First-principles data

| compound | symmetry | theory | bulk modulus [GPa] |
|---|---|---|---|
| SnCu4Mg | F-43m, cubic | r2SCAN | 116 |
| TaZr3LiN6 | Ia-3, cubic | r2SCAN | 218 |
| PdLiH3 | Pm-3m, cubic | r2SCAN | 93 |
| Hf7CeO16 | P-42m, tetragonal | r2SCAN | 184 |
| Mo2O3N | P21, monoclinic | r2SCAN | 265 |
| VThN3 | C2/c, monoclinic | r2SCAN | 136 |
| CdAl2O4 (cadmium aluminate) | Pnma, orthorhombic | r2SCAN | 219 |
| Hf2Ti3GeO12 | P-1 | r2SCAN | 201 |